{"formula": "Ag2Ga2TeS3", "sg": "C2", "case": "holes", "xc": "HSE06 + SOC", "thermopower S with 1e+18 carriers/cm³ at 600 K [uV/K]": 688, "thermopower S with 1e+19 carriers/cm³ at 600 K [uV/K]": 491, "thermopower S with 1e+20 carriers/cm³ at 600 K [uV/K]": 306, "thermopower S with 1e+21 carriers/cm³ at 600 K [uV/K]": 153}
{"formula": "AgBiMo2O8", "sg": "I-4m2", "case": "positive charge carriers (holes)", "xc": "HSE06 + SOC", "thermopower S with 1e+18 carriers/cm³ at 600 K [uV/K]": 739, "thermopower S with 1e+19 carriers/cm³ at 600 K [uV/K]": 540, "thermopower S with 1e+20 carriers/cm³ at 600 K [uV/K]": 342, "thermopower S with 1e+21 carriers/cm³ at 600 K [uV/K]": 146}
{"formula": "CsCl-type caesium bromide", "case": "n-type conduction", "xc": "r²SCAN + SOC", "thermopower S with 1e+18 carriers/cm³ at 600 K [uV/K]": -600, "thermopower S with 1e+19 carriers/cm³ at 600 K [uV/K]": -403, "thermopower S with 1e+20 carriers/cm³ at 600 K [uV/K]": -212, "thermopower S with 1e+21 carriers/cm³ at 600 K [uV/K]": -69}
{"formula": "Fe(C4H4N8)(SCN)2·2H2O", "sg": "P-1", "case": "n-type conduction", "xc": "HSE06 + SOC", "remark": "The electrons are so heavy that they may hop rather than move in bands, which the calculation assumes", "thermopower S with 1e+18 carriers/cm³ at 600 K [uV/K]": -743, "thermopower S with 1e+19 carriers/cm³ at 600 K [uV/K]": -545, "thermopower S with 1e+20 carriers/cm³ at 600 K [uV/K]": -345, "thermopower S with 1e+21 carriers/cm³ at 600 K [uV/K]": -136}
{"formula": "WO3", "sg": "Pbcm", "case": "electrons", "xc": "r²SCAN + SOC", "thermopower S with 1e+18 carriers/cm³ at 600 K [uV/K]": -600, "thermopower S with 1e+19 carriers/cm³ at 600 K [uV/K]": -402, "thermopower S with 1e+20 carriers/cm³ at 600 K [uV/K]": -208, "thermopower S with 1e+21 carriers/cm³ at 600 K [uV/K]": -47}
{"formula": "C14H12CdN8S2", "sg": "P-1", "case": "n-type conduction", "xc": "r²SCAN + SOC", "remark": "The electrons are so heavy that they may hop rather than move in bands, which the calculation assumes", "thermopower S with 1e+18 carriers/cm³ at 600 K [uV/K]": -741, "thermopower S with 1e+19 carriers/cm³ at 600 K [uV/K]": -542, "thermopower S with 1e+20 carriers/cm³ at 600 K [uV/K]": -343, "thermopower S with 1e+21 carriers/cm³ at 600 K [uV/K]": -135}
{"formula": "divanadium pentoxide", "sg": "Pnma", "case": "positive charge carriers (holes)", "xc": "r²SCAN + SOC", "thermopower S with 1e+18 carriers/cm³ at 600 K [uV/K]": 821, "thermopower S with 1e+19 carriers/cm³ at 600 K [uV/K]": 622, "thermopower S with 1e+20 carriers/cm³ at 600 K [uV/K]": 424, "thermopower S with 1e+21 carriers/cm³ at 600 K [uV/K]": 229}
{"formula": "ordered HgSe0.75S0.25", "sg": "Pmn21", "case": "positive charge carriers (holes)", "xc": "r²SCAN + SOC", "remark": "The undoped crystal's own electrons and holes change the coefficient by 10 μV/K or more up to 10¹⁹ per cm³ at 300 K, up to 10²⁰ at 600 K and up to 10²⁰ at 900 K, and the second set's often at heavier doping and lower temperature too. Those values, of which some even have their sign reversed, hang on the gap, and on giving electrons and holes the same relaxation time. r2SCAN usually makes a gap too narrow. HSE06 gives these bands a gap of 0.01 eV", "thermopower S with 1e+18 carriers/cm³ at 600 K [uV/K]": -67, "thermopower S with 1e+19 carriers/cm³ at 600 K [uV/K]": -27, "thermopower S with 1e+20 carriers/cm³ at 600 K [uV/K]": 180, "thermopower S with 1e+21 carriers/cm³ at 600 K [uV/K]": 88}